Relaxed structures from a DFT study of Mg on Zr's site next to N on O's site in ZrO2 (P21/c); on the O site with 3 Zr at 2.05 to 2.16 Å

They can include metastable forms, forms that only their symmetry keeps from distorting, and reference structures, such as a clean host or a free molecule. Many lattices were held, and may come from another functional. Learned potentials proposed many of the starting structures, and made any amorphous part.

A supercell with the defect (1 Mg, 1 N, 95 O and 47 Zr atoms, charge +3), relaxed in r2SCAN:
144
Lattice="-4.2917 -10.4497 -5.2508 4.2917 -10.4497 5.2508 -11.1685 5.2249 5.2802" pbc="T T T"
Zr -3.397 -10.243 -3.72
O -4.958 -9.118 -2.725
O -4.495 -11.797 -2.5
O -4.485 -6.59 -2.488
O -2.572 -14.691 -1.798
O -7.789 -9.547 -1.821
O -2.607 -9.516 -1.84
O -2.62 -4.346 -1.806
Zr -6.098 -10.669 -1.573
Zr -6.056 -5.433 -1.512
Zr -3.799 -13.234 -1.079
Zr -8.98 -8.042 -1.089
Zr -3.804 -8.047 -1.106
O -2.082 -17.376 -0.791
O -7.252 -12.186 -0.799
O -2.111 -6.968 -0.755
O -12.435 -6.945 -0.762
O -7.268 -6.907 -0.777
O -2.195 -11.951 -0.536
O -0.251 -19.627 -0.107
O -5.344 -14.358 -0.104
O -0.224 -14.388 -0.128
O -10.531 -9.182 -0.097
O -0.233 -9.172 -0.123
O -5.443 -9.147 -0.106
O -10.575 -3.993 -0.108
O -0.244 -3.956 -0.108
O -5.429 -3.931 -0.112
O -4.95 -11.674 0.102
O -10.08 -6.497 0.125
O -4.912 -6.494 0.142
O -8.189 -3.434 0.727
O -8.195 -8.704 0.829
O -13.356 -3.544 0.808
O -3.074 -3.507 0.794
O -3.057 -13.818 0.901
O -3.025 -8.892 0.887
Zr -1.182 -12.98 1.02
Zr -1.328 -18.068 1.115
Zr -6.514 -12.859 1.094
Zr -11.644 -7.624 1.127
Zr -1.305 -7.627 1.137
Zr -6.527 -7.546 1.12
Zr -1.345 -2.404 1.097
Zr -11.672 -2.407 1.15
Zr -6.419 -2.423 1.192
Zr -4.459 -10.171 1.385
Zr 0.941 -15.493 1.54
Zr -4.233 -15.429 1.538
Zr -9.389 -10.229 1.529
Zr 0.908 -10.224 1.495
Zr -9.412 -4.986 1.525
Zr -4.22 -5.014 1.539
Zr 0.905 -4.988 1.535
Zr -4.264 0.24 1.522
O -2.523 -16.521 1.832
O -7.606 -11.29 1.827
O -7.69 -6.053 1.827
O -2.533 -6.137 1.838
O -7.658 -0.899 1.789
O -2.544 -0.891 1.815
O -12.889 -6.199 1.94
O -0.639 -14.39 2.514
O -5.854 -14.332 2.528
O -10.942 -9.099 2.531
O -0.62 -9.073 2.503
O -10.978 -3.882 2.524
O -5.811 -3.856 2.54
O -0.667 -3.882 2.523
O -5.834 1.355 2.53
O -0.374 -11.823 2.599
O -5.697 -9.056 2.563
O -5.331 -16.999 2.744
O -5.256 -11.771 2.746
O -10.482 -6.542 2.736
O -10.481 -11.785 2.758
O -5.383 -6.508 2.775
O -0.181 -6.538 2.755
O -10.497 -1.333 2.775
O -5.343 -1.332 2.771
O -8.644 -14.785 3.437
O -3.464 -14.687 3.438
O -8.605 -9.557 3.441
O -8.632 -4.283 3.406
O -8.634 0.895 3.407
O -3.277 -9.831 3.51
O 1.617 -9.611 3.456
O -3.485 -4.35 3.456
Zr -6.958 -15.946 3.722
Zr -12.056 -10.679 3.736
Zr -1.746 -5.424 3.733
Zr -6.921 -0.202 3.745
Zr -6.945 -10.684 3.772
Mg -1.189 -10.517 3.806
Zr -12.066 -5.424 3.759
Zr -6.952 -5.394 3.756
Zr -12.071 -0.224 3.785
Zr 0.45 -13.282 4.138
Zr -9.786 -8.03 4.13
Zr -4.831 -13.37 4.156
Zr -9.853 -13.294 4.176
Zr 0.497 -8.021 4.163
Zr -4.753 -7.898 4.249
Zr -9.834 -2.803 4.175
Zr -4.68 -2.825 4.179
Zr -9.847 2.377 4.167
O -2.988 -11.779 4.259
O 2.158 -12.182 4.436
N -3.677 -10.71 4.357
O -2.932 -7.026 4.389
O -8.127 -12.174 4.467
O -8.077 -6.952 4.454
O -8.11 -1.704 4.476
O -6.248 -9.197 5.155
O -1.033 -9.129 5.187
O -6.252 -3.961 5.171
O -10.877 -6.504 5.327
O -5.819 -11.784 5.394
O -0.656 -11.755 5.376
O -10.917 -11.71 5.396
O -5.772 -6.506 5.393
O -0.631 -6.442 5.371
O -10.931 -1.268 5.416
O -5.765 -1.271 5.392
O -10.955 3.948 5.395
O -3.918 -8.699 6.044
O -9.08 -8.734 6.07
O 1.265 -8.708 6.081
O -9.06 -3.506 6.071
O -3.921 -3.492 6.082
O -9.053 1.69 6.051
Zr -2.16 -7.634 6.349
Zr -7.378 -7.639 6.409
Zr -7.349 -2.383 6.38
Zr -5.099 -10.247 6.774
Zr -5.123 -4.999 6.824
O -8.554 -11.376 7.14
O -8.563 -6.129 7.101
O -3.4 -6.125 7.066
O -8.554 -0.893 7.131
O -6.696 -9.125 7.784
O -6.705 -3.879 7.798
O -6.222 -6.571 8.015
Zr -7.799 -5.446 9.019
